According to GGA-PBE, CoPdZn3 (P4/mmm) has a V/N of 13.5 Å³/atom.
According to PW91, TaNbCN (Cm) (Cm ordering, 62% unlike pairs) has a near-Fermi-level density of states (DOS, window half-width ≈ 0.4 eV) of 0.501 states/eV per atom.
At the r2SCAN+rVV10 level, CrTaS2Se2 (P3m1) (+1.5% biaxial strain parallel to (0001)) shows a V/N of 19.7 Å³/atom.
At the GGA-PBE level, W2VN3 (Immm) (remark: not the ground state) shows a total magnetic moment per atom of 0.28 Bohr magnetons per atom.